{"formula": "fluorinated monoclinic HfO2(-111), with 18.3 F per nm²", "case": "surface Hf atom (bonded to 3 O and 4 F, and to C of the adsorbate; 2.2 Å below the adsorbate-free surface's top heavy atom) beside intact adsorbed AlMe3, coverage 0.76 per nm²", "xc": "HSE06 ΔSCF on r²SCAN+rVV10 geometries", "remark": "its lab check passed, but had no case like this; the surface is metastable, as it has a lower form; partly dissociated, with a bond stretched by over 18%; at best metastable, as a reacted form is lower; a bond of the surface opens; less sure, as electrons probably drifted into a level that the hole pulls down; less sure for a transition metal in a compound", "ΔBE(Hf 4f7/2) vs. the substrate peak [eV]": 0.57}